First-principles data

## the reaction Ir(MeCp)(chd)* → Ir(chd)* + (MeCp)* on Ir(111) precovered with 5.6 CO per nm², 1.61 nm² cell, chd: 1,3-cyclohexadiene
harmonic transition-state theory on optB88-vdW//rev-vdW-DF2 results
remark: the same calculation in rev-vdW-DF2 missed its lab check on clean surfaces' barriers; includes a transfer of charge that depends on the cell, and is probably overstated; DFT didn't follow the whole path
base-10 logarithm of the forward reaction rate constant in s⁻¹ at 200 °C: 3.8
base-10 logarithm of the forward reaction rate constant in s⁻¹ at 300 °C: 5.3
base-10 logarithm of the forward reaction rate constant in s⁻¹ at 400 °C: 6.4

## loss of one H atom from adsorbed PH3 to the Rh(100) surface, leaving PH2* and H*
harmonic transition-state theory on optB88-vdW//rev-vdW-DF2 results
remark: the same calculation in rev-vdW-DF2 missed its lab check on barriers; the saddle is mainly another motion than the bond's breaking
base-10 logarithm of the forward reaction rate constant in s⁻¹ at 200 °C: 11.8
base-10 logarithm of the forward reaction rate constant in s⁻¹ at 300 °C: 11.9
base-10 logarithm of the forward reaction rate constant in s⁻¹ at 400 °C: 11.9
common logarithm of the rate constant of the back reaction in s⁻¹ per site, at 300 °C and unit coverages: 4.9
log10 γ at 300 °C, γ = reaction probability per gas-surface collision: 0.0

## HCO* dissociating to CO* + H* on Al/Cu-terminated θ-CuAl2(101)
harmonic transition-state theory on rev-vdW-DF2 results
remark: this method missed its lab check on barriers; the surface itself rearranges
base-10 logarithm of the forward reaction rate constant in s⁻¹ at 200 °C: 4.6
base-10 logarithm of the forward reaction rate constant in s⁻¹ at 300 °C: 6.4
base-10 logarithm of the forward reaction rate constant in s⁻¹ at 400 °C: 7.7

## dissociation step *RuCl2(CO)3 → *RuCl2(CO)2 + *CO on Al/Ru(0001) with 13.8 Al atoms per nm² already on the surface, supercell area of 1.02 nm²
harmonic transition-state theory on RPBE//rev-vdW-DF2 results
remark: an adsorbed state may be short-lived; it may split as it lands; the surface itself rearranges; only an estimate, as no saddle converged; may be too fast, as any rise to the separated fragments isn't counted
base-10 logarithm of the forward reaction rate constant in s⁻¹ at 200 °C: 2.2
base-10 logarithm of the forward reaction rate constant in s⁻¹ at 300 °C: 4.2
base-10 logarithm of the forward reaction rate constant in s⁻¹ at 400 °C: 5.6